{"formula": "Sb3Y5", "sg": "Pnma", "xc": "r2SCAN+rVV10", "electrons per atom (filled shells, Y 4d)": 2.2, "band centre from the Fermi level (filled shells, Y 4d) [eV]": -1.89, "electrons per atom (filled shells, Sb 5s)": 1.5, "band centre from the Fermi level (filled shells, Sb 5s) [eV]": -9.86, "electrons per atom (filled shells, Sb 5p)": 3.8, "band centre from the Fermi level (filled shells, Sb 5p) [eV]": -3.11}